crystal  case  theory  remark  surface coverage that minimizes the energy per molecule (out of 2.61, 3.49 and 3.92) [molecules/nm²]
clean rutile TiO2 (110) surface  ordered monolayer of the phosphonic acid C12H24F3O3P (R-PO(OH)2 → RPO3H* + H*, R = 12,12,12-trifluorododecyl, H* on a surface anion)  r2SCAN+rVV10 on rev-vdW-DF2 geometries  this kind of calculation missed its lab check; sensitive to the slab's thickness; at one density or more, not every molecule is bonded to the surface; at one density or more, protons moved, so the layer isn't quite the equation's product  2.61